Simulation summary

Y₃Ge₆N₁₁ (space group P4bm, #100) by DFT (r2SCAN) (remark: has imaginary modes) => min. phonon freq. (imag. as negative) -153 cm^-1, phonon cutoff frequency 1046 cm^-1, highest zone-center longitudinal optical phonon frequency 1046 cm^-1
Bi₄GeS₇ (space group Cm, #8), hole carriers by HSE06 with spin–orbit coupling => maximum S²σ/τ at room temperature 13 ×10¹⁰ W/(m K² s), maximum S²σ/τ at 600 K 24 ×10¹⁰ W/(m K² s), maximum S²σ/τ at 900 K 27 ×10¹⁰ W/(m K² s)